{"formula": "breakdown of Al(CH3)2 already adsorbed on Al-terminated θ-CuAl2(001) into co-products Al(CH3)* and CH3*", "xc": "rev-vdW-DF2", "Al-C bond length in the transition state (breaking bond) [Å]": 2.68, "abs(ν_imag) at the TS, rigid slab [cm⁻¹]": 70, "zero-point energy correction to the forward activation energy [eV]": -0.01}
{"formula": "bare Cu(111)", "case": "O atom (in O2; bonded to O, and to 2 Cu of the surface) of reacted O3 (split into O2 (on Cu) and O (on Cu)), coverage 1.14 per nm²", "xc": "r2SCAN ΔSCF on r2SCAN+rVV10 geometries", "remark": "other products may be lower", "O 1s XPS peak position on a Fermi-referenced binding-energy scale calibrated with one measured line [eV]": 530.38}
{"formula": "amorphous indium gallium zinc oxide with an atomic ratio of In:Ga:Zn = 4:2:3", "case": "O atom (neighbours Ga at 1.82 Å (which has 4 O), Zn at 1.99 Å (5 O), In at 2.08 Å (6 O); 3.38 Å from the defect) at an O vacancy (charge 0; the missing O was bonded to 1 In and 2 Ga; nearest metals Ga at 1.5 Å, In at 1.7 Å, Ga at 2.9 Å, In at 3.0 Å and Zn at 3.2 Å)", "xc": "r2SCAN ΔSCF", "remark": "not checked against measurements; a learned potential made the glass", "XPS chemical shift ΔE_b of the O 1s level relative to its mean in the defect-free film [eV]": -0.22}
{"formula": "a-Si3N4 with 4.3 NH2/nm² and 4.3 NH/nm²", "case": "tetrakis(tert-butoxo)hafnium adsorbed on a full inhibitor layer of acetylacetone (enol) (bound by Hacac + NH2* → C5H7O2* + NH3; 3.4 per nm²), less one molecule per cell,, 1.16 nm² cell", "xc": "transition-state theory on optB88-vdW//r2SCAN+rVV10", "remark": "not checked against measurements; crowded by its periodic images; one patch of a glass that a learned potential made; the slab has a lower form; with estimated vibrations", "k_B T² d ln k_des/dT for molecular desorption at 250 °C [eV]": 1.72, "150 °C rate constant for desorption as the intact molecule, as log10(k/s⁻¹)": 3.4, "250 °C rate constant for desorption as the intact molecule, as log10(k/s⁻¹)": 7.3, "350 °C rate constant for desorption as the intact molecule, as log10(k/s⁻¹)": 10.0}
{"formula": "O vacancy with added H near the amorphous HfO2/amorphous InGaZnO4 interface", "case": "1.0 Å into the amorphous InGaZnO4 from interface 1", "xc": "TASK", "remark": "one site in one model; a metastable level in HSE06; the passivant doesn't stay bonded at the defect; includes a wider rearrangement of the stack; its depth differs with its charge; the same calculation in HSE06 missed its lab check", "(+2/+1) charge transition level above the a-InGaZnO4 VBM [eV]": 1.32}
{"formula": "amorphous ternary oxide containing indium and gallium in a mole ratio of 2 to 1", "case": "Ga atom (with a share of the trapped electrons; neighbours O at 1.86, 1.91 and 1.96 Å; nearest metal In at 3.05 Å; 1.78 Å from the defect) at an O vacancy (charge 0; the missing O was bonded to 1 In and 2 Ga; nearest metals In at 1.7 Å, Ga at 1.8 Å, Ga at 2.5 Å, Ga at 3.3 Å and In at 3.4 Å)", "xc": "r2SCAN ΔSCF", "remark": "not checked against measurements; a learned potential made the glass; includes a lasting rearrangement of the glass", "XPS chemical shift ΔE_b of the Ga 2p level relative to its mean in the defect-free film [eV]": -0.62}
{"formula": "zinc blende AlN doped with 33.3% Lu on the cation sites", "case": "stress-free, one quasi-random Al32Lu16N48 cell", "xc": "r2SCAN+rVV10", "remark": "the same calculation in HSE06 missed its lab check", "calculated bandgap energy (counting any defect levels) [eV]": 3.17}
{"formula": "amorphous-phase ZrO2", "case": "reaction Zr-O + H2O → Zr-OH + H-O of one molecule with one Zr-O bond, at one 2.05 Å bond picked as typical, with the attacked Zr bonded to 6 O, and the leaving O to 3 Zr at angles of 99° and 125° to the bond", "xc": "transition-state theory on r2SCAN+rVV10", "remark": "not checked against measurements; a learned potential made the glass; other bonds change too; includes the molecule's move from another atom, where it may react more easily; the attacked bond doesn't fully break; no tunnelling or back reaction", "lg A at 25 °C (prefactor A in s⁻¹, incl. ZPVE contribution)": 13.8, "lg A at 400 °C (prefactor A in s⁻¹, incl. ZPVE contribution)": 13.5, "lg A at 900 °C (prefactor A in s⁻¹, incl. ZPVE contribution)": 13.4}
{"formula": "InGaZnO4 in a low-density amorphous state at 4.75 g/cm³", "case": "O atom (bonded to 1 In, 1 Ga and 1 Zn at 1.80 to 2.10 Å), defect-free, quenched sample 2", "xc": "LAK on r2SCAN geometries", "remark": "such values missed their lab check; a learned potential made the glass", "¹⁷O NMR quadrupolar coupling parameter C_Q [MHz]": 3.21}
{"formula": "B4 zinc monoxide", "case": "vacancy–vacancy complex (VO–VO), net spin 1 μB at charge +1 and 0 μB at charge 0", "xc": "HSE06 + one-dimensional multiphonon theory", "remark": "one charge is never the lowest (negative U); the pair isn't bound at some charges; other routes probably dominate; depends on where the coupling is taken; such values missed their lab check badly, and real capture can be far faster", "hole-capture cross section of the 0 charge state at 300 K, direct multiphonon process [cm²]": 4.7e-19, "hole-capture cross section of the 0 charge state at 150 K, direct multiphonon process [cm²]": 2.6e-19, "hole-capture cross section of the 0 charge state at 450 K, direct multiphonon process [cm²]": 9.4e-19, "nonradiative hole capture coefficient at 300 K, direct multiphonon emission, for a centre initially in charge state 0 [cm³/s]": 4.2e-12, "E_a of the hole-capture cross-section σ_p(T) around 300 K (initial charge state q = 0) [eV]": 0.04}
{"formula": "w-GaN:(Zn,O) with Zn substituting 8.33% of cations and O substituting 8.33% of anions", "case": "stress-free, one quasi-random Ga44Zn4N44O4 cell", "xc": "HSE", "remark": "the same calculation in r2SCAN+rVV10 missed its lab check", "electronic dielectric constant in the basal plane": 4.98, "high-frequency dielectric constant parallel to the c axis": 5.12}
{"formula": "cyclo[CH(SiI)CHCHCHCH] adsorbed on Co/Si-terminated CoSi(100)", "xc": "RPBE//rev-vdW-DF2", "remark": "the same calculation in rev-vdW-DF2 missed its lab check", "formation energy w.r.t. HI(g) + SiH4(g) + CH4(g) + H2(g) [eV]": 5.08}
{"formula": "rocksalt (RS) Al0.67Sc0.33N supercell with 18.8 substitutional Ca atoms per 100 cation sites and 6.25 compensating vacancies per 100 N sites", "case": "stress-free, one quasi-random Al23Sc16Ca9N45 cell", "xc": "r2SCAN+rVV10", "Q_Bader(Al), mean [e]": 2.48, "Q_Bader(Sc), mean [e]": 1.88, "Q_Bader(Ca), mean [e]": 1.41, "Q_Bader(N), mean [e]": -2.22}
{"formula": "Al", "sg": "Fm-3m", "case": "Cu-S pair (Cu on Al's site and S off-centre on a vacant Al site), 108-site supercell, 3.86 Å apart, on lattice sites 3.99 Å apart, sharing 2 host neighbours, S beside 3 Al", "xc": "r²SCAN", "remark": "this method missed its lab check on indium's pairs in Cu and Ag; may include binding to the vacancy beside S; may not be converged with the k-mesh", "binding energy (positive for attraction) [eV]": -0.001}
{"formula": "the aqueous cleavage of the Si-P bond of SiH2(OH)-PH2 (a cluster model of phosphorus-doped silicon) by OH⁻", "case": "3 further explicit waters, etchant at 1 mol/L, associative path", "xc": "r2SCAN-D4/SMD//B3LYP-D4", "remark": "this method missed its lab check", "free energy of the product complex with respect to the isolated reactants at 25 °C [kJ mol⁻¹]": -75.9}
{"formula": "the gas-phase dissociative electron attachment e⁻ + SnFBr → SnF + Br⁻", "xc": "PBE0-D3(BJ)//ωB97X-D3(BJ)", "remark": "not checked against measurements", "thermochemical threshold at 0 K [eV]": 0.23}
{"formula": "a-SiO2 with a surface OH coverage of 4.1 per nm²", "case": "reaction O-H* + MoOF4 → O-MoOF3* + HF at a full inhibitor layer of acetic acid (bound by AcOH + OH* → C2H3O2* + H2O; 3.4 per nm²), 1.45 nm² cell", "xc": "HSE06-D3(BJ)//r2SCAN+rVV10", "remark": "not checked against measurements; one patch of a glass that a learned potential made; the slab has a lower form", "E_TS relative to the separated reactants [eV]": 0.96, "E_TS − E_IS, with the adsorbed state as initial state (IS) [eV]": 1.96, "shift of the transition-state energy by the inhibitor, inhibited less uninhibited surface, each at its best site [eV]": 1.47, "reaction energy to the adsorbed products, relative to the separated reactants [eV]": -0.11, "E(separated products) − E(separated reactants) [eV]": 0.08}
{"formula": "initially bare Si(100), with buckled dimers (p(2×2)), after adsorbing 5.1 HF per nm²", "case": "1.18 nm² cell", "xc": "r2SCAN+rVV10", "remark": "a rebuilt layer, which a real surface needn't reach; from a provisional projection", "mean ICOHP per F-Si bond, added F with 1 Si neighbors [eV]": -8.31, "mean F-Si bond order (ICOBI) for added F bonded to 1 Si": 0.67}
{"formula": "cyclo-C(CC)CCCCHCH adsorbed on Ru(10-11)", "xc": "rev-vdW-DF2", "smallest bond length between C of the adsorbate and Ru of the surface [Å]": 1.97, "longest C-C bond length in the adsorbate [Å]": 1.49}
{"formula": "wurtzite-type AlN with chromium substituted on 33.3% of the cation sites", "case": "stress-free, one quasi-random Al32Cr16N48 cell", "xc": "HSE", "remark": "the same calculation in r2SCAN+rVV10 missed its lab check; the cell is held, and may deform if free", "electronic dielectric constant in the basal plane": 8.62, "high-frequency dielectric constant parallel to the c axis": 6.39}
{"formula": "(100) facet of δ-ZnCl2", "case": "reaction Zn* + THF(g) → Zn(THF)* at a top Zn atom (originally bonded to 4 Cl), 1.82 nm² cell", "xc": "r2SCAN+rVV10", "remark": "not checked against measurements", "reaction energy of ligand uptake [eV]": -0.71}
{"formula": "the gas-phase ion-pair formation e⁻ + InOF → InO⁺ (as loosely held pieces) + F⁻ + e⁻", "xc": "PBE0-D3(BJ)//ωB97X-D3(BJ)", "remark": "not checked against measurements", "thermochemical threshold at 0 K [eV]": 9.48}
{"formula": "Cu2O(100) with bridging OH at an areal density of 5.6/nm², standing in for copper's native oxide", "case": "reaction O-H* + MoCl5 → O-MoCl4* + HCl, 1.43 nm² cell, gas at 10 Pa", "xc": "transition-state theory on HSE06-D3(BJ)//r2SCAN+rVV10", "remark": "r2SCAN+rVV10 missed its lab check on sticking probabilities; a lower path may exist; its electronic state is in doubt", "log10(k_−1/s⁻¹) for the reverse step at 250 °C": 6.7, "log10 of the reaction probability per impingement at T = 250 °C": 0.0}
{"formula": "diamond-cubic germanium", "sg": "Fd-3m, no. 227", "case": "single vacancy (VGe), net spin 1 μB at charge -1 and 2 μB at charge -2, in a metastable form at charge -1", "xc": "HISS", "remark": "the spin is unsure; this method missed its lab check", "(-1/-2) defect level above the top of the valence band [eV]": 0.59, "(-1/-2) defect level below the bottom of the conduction band [eV]": 0.48}